Ru(0001)-(2×2) with 0.25 ML of O in hcp sites, surface O atom (bonded to 3 Ru, and to Mg of the adsorbate; 0.1 Å above the adsorbate-free surface's top heavy atom) beside intact adsorbed MgCp2, adsorbed at an areal density of 0.99/nm² / r2SCAN+rVV10 (remark: partly dissociated, with a bond stretched by over 18%) / length of the shortest oxygen–ruthenium bond: 2.05 Å / d_max(O–Ru): 2.07 Å / substrate–adsorbate bond distance d(O–Mg): 1.97 Å